Simulation summary

PBE0-D3(BJ)//ωB97X-D3(BJ) run on gaseous FeCpEt(CO), name: carbonyl(cyclopentadienyl)(ethyl)iron (remark: a ground state's spin is unsure) finished: S–T gap E_triplet − E_singlet (without ZPVE) = -0.03 eV
B2GP-PLYP-D3(BJ)//ωB97X-D3(BJ) run on gaseous HfBr2, name: hafnium dibromide finished: S–T gap E_triplet − E_singlet (without ZPVE) = 0.34 eV